Simulation summary

La4FeCuCo2Ge8 (space group Cm), at 7.5 GPa by r²SCAN => longest Ge bond length in the first coordination shell 2.532 Å, (V − V$_0$)/V$_0$ -6.352 %
Ti$_3$NbCoAl$_5$ (space group P4mm) by r²SCAN => theoretical density 4.706 g/cm3, mean nearest-neighbour distance 2.700 Å, lattice parameter a 2.811 Å, cell parameter along the c axis 19.21 Å, mean Nb-site bond distance (CN = 12) 2.868 Å
Ga$_6$NPAs$_4$ (space group Pm) by MS2 (remark: doubtful: it includes the strain energy of another functional's geometry) => formation energy per atom -0.28 eV atom⁻¹
Ta$_2$IrCo$_3$Ni$_2$ (space group Cmmm) by PBEsol+DMFT => maximum dynamically screened moment of a d shell in the paramagnetic state 0.296 Bohr magnetons, largest instantaneous d-shell magnetic moment 1.448 Bohr magnetons, quasi-particle mass in units of the bare band mass 1.518
LuSnO (space group P4/nmm) by r²SCAN => formation energy per atom -2.31 eV atom⁻¹
MgPb$_3$Se$_2$Te$_2$ (space group Cmmm) by BEEF-vdW (remark: doubtful) => electron band mass 0.25 m_0
BiTaTe$_4$ (space group C2/m) by HSE06+D3(BJ) => calculated band gap E$_g$ 0.00 eV
NaLi$_2$Rh$_3$S$_6$ (space group R-3), ε_[0001] = +0.8%, uniaxial by GLLB-SC => electron band mass 0.61 m_0